First-principles data

DFT-LDA run on MnAlSi (P4/nmm) (remark: doubtful: it includes the strain energy of another functional's geometry) finished: E_form = -0.32 eV atom⁻¹
r2SCAN meta-GGA run on Mn4Fe8CoNi (C2) finished: E_form = 0.09 eV atom⁻¹
PET-OMAD-S (machine-learned potential) run on TaNbAsP (Cm) finished: E_form = -0.87 eV atom⁻¹
r2SCAN meta-GGA run on K2SCl6 (C2/m) finished: E_form = -1.15 eV atom⁻¹
GGA-PBEsol run on Pb4CdTeS4 (Immm) finished: E_form = -0.47 eV atom⁻¹
r2SCAN+rVV10 run on MnAlTe4 (P2/m), 2D sheet, number of layers: 1 finished: E_form = -0.26 eV atom⁻¹
PET-OMAD-S (machine-learned potential) run on Y2Au (Pnma) finished: E_form = -0.66 eV atom⁻¹
r2SCAN meta-GGA run on SnGe4C2Si (I-4) finished: E_form = 0.47 eV atom⁻¹
WC run on Sr2SiGeH12 (R-3m) (remark: doubtful: it includes the strain energy of another functional's geometry) finished: E_form = -0.15 eV atom⁻¹
HSE06 hybrid DFT run on WCu4Al3 (P4/mmm) (remark: doubtful: it includes the strain energy of another functional's geometry) finished: E_form = -0.02 eV atom⁻¹
PET-OMAD-S (machine-learned potential) run on Pt8Zn3 (C2/m) finished: E_form = -0.28 eV atom⁻¹
PET-OMAD-S (machine-learned potential) run on Sc2MoGa5 (I4mm) finished: E_form = -0.44 eV atom⁻¹
PET-OMat-S (machine-learned potential) run on AgSnCrSe3 (Cmcm) finished: E_form = -0.36 eV atom⁻¹
GGA-PBEsol run on V3Ru3Ga2 (R3m) finished: E_form = -0.37 eV atom⁻¹
GGA-PBEsol run on BaCaTe4 (P4/nbm) finished: E_form = -1.13 eV atom⁻¹
mBEEF run on Ca2SiTeSe3 (Amm2) finished: E_form = -1.18 eV atom⁻¹